| compound | symmetry | system | functional | result |
|---|---|---|---|---|
| tetragonal Al2PtPd | P4/mmm, No. 123 | - | HSE12s | lowest optical-branch frequency at the BZ center (negative for an imaginary mode) 70.40 1/cm |
| tetragonal CdSn4O5 | I-4m2, No. 119 | in the unit cell of CdZn4O5 | HSE06 | calculated energy gap 0.00 eV |
| tetragonal LaTi2PdAu | I4mm, No. 107 | - | LDA | cell volume per atom 20.3 A^3/atom |
| trigonal Ge3SeS5 | P3m1, No. 156 | - | rVV10 | cell volume per atom 21.0 A^3/atom |